compound  symmetry  functional  elastic stiffness c44 [GPa]  polycrystalline Poisson's ratio ν (Hill average)
yttrium bromide YBr3  R-3  MACE-MPA-0+D3(BJ) (machine-learned potential)  5.37  0.268